Computed values

scalar-relativistic r²SCAN run on isolated neutral Sn–I diatomic system, screened-to-unscreened ratio of the internuclear potential, for the lowest state found (remark: not checked against measurements) finished: screening function of the repulsive pair potential at 1.4 Å = 0.00217, screening function of the repulsive pair potential at 1.5 Å = 0.00157, screening function of the repulsive pair potential at 1.6 Å = 0.00112, screening function of the repulsive pair potential at 1.8 Å = 0.000518, screening function of the repulsive pair potential at 2 Å = 0.000161, screening function of the repulsive pair potential at 2.2 Å = -4.36e-05
vdW-DF2 run on iPrOH adsorbed on bare Ru(0001), coverage 0.99 × 10¹⁴ cm⁻², molecular state (remark: the same calculation in r2SCAN+rVV10 missed its lab check) finished: adsorption energy, defined as E(adsorbate/surface) − E(surface) − E(free adsorbate) = -0.68 eV
PBEsol run on amorphous SiO2 with 4.1 OH per nm², band of the Si-H stretch of SiH3 bonded to O (the higher in wavenumber of 2 such; 2 modes per cell) at the reacting site after the step O-H* + SiH3(NiPr2) → O-SiH3* + HNiPr2, 1.5 nm² cell (remark: not checked against measurements; one small patch, and a learned potential made the glass; the product may have lower forms) finished: I_IR per cell (E ⊥ surface) = 48 km/mol
r2SCAN run on amorphous In-Ga-Zn-O (In:Ga:Zn = 2:2:1), O atom (bonded to 2 In, 1 Ga and 1 Zn at 1.97 to 2.21 Å), pristine structure from quench run 2 (remark: such values missed their lab check; a learned potential made the glass) finished: ¹⁷O quadrupole coupling C_Q (eQV_zz/h) = 1.82 MHz, quadrupole asymmetry parameter η = 0.08